According to DFT (PBEsol), CuNiCl4 (copper nickel chloride) (#65) has a magnetic moment of 0.18 μB per atom. According to DFT (PBE), lautite (CuAsS) (Pnma) has a density of states within about 0.4 eV of the Fermi level of 0.102 states/eV per atom. At the MACE-MPA-0 (machine-learned potential) level, BiFe2AlO6 (bismuth iron aluminum oxide) (#146) shows an elastic constant C44 of 54.91 GPa, a Poisson's ratio (Hill average) of 0.328, a longitudinal speed of sound in a polycrystal of 6.068 km/s, a transverse speed of sound in a polycrystal of 3.072 km/s and an elastic Debye temperature of 454.3 K. According to Stillinger-Weber (force field), Cd2HgS2Se (#156) (biaxial ε∥ = -0.8%, (0001) plane) has an energy relative to the unstrained cell of 1.228 meV/atom and a mean in-plane stress, positive in tension of -0.978 GPa.